Pd2GaAs in #14 | HSE06 hybrid DFT | calculated E_gap 0.0 eV
TlHgO(PO4) in C2/c | r2SCAN meta-GGA | electron effective mass along the b axis 0.30 m0 | me* (7° from [001]) 0.37 m0 | effective mass of electrons at an angle of 7° to the normal of the (100) plane 0.45 m0
Ca3Ga2Sn4 in #12 | r2SCAN meta-GGA | nearest-neighbour Ga–Sn distance 2.73 Å | nearest-neighbour Ca–Ga distance 3.15 Å | nearest-neighbour Ca–Sn distance 3.23 Å
VMo3Ga2C2 in P3m1 | r2SCAN meta-GGA (remark: metallic, and in good metals electrons carry most of the heat) | electronic part of the thermal conductivity at 300 K derived from the electrical resistivity via the W–F law 18 W/(m·K) | B/G 1.80 | speed of longitudinal sound waves 6.50 km/s | shear wave velocity 3.67 km/s | Debye-averaged speed of sound 4.09 km/s | ΘD 519 K | minimum phonon thermal conductivity 1.4 W/(m·K)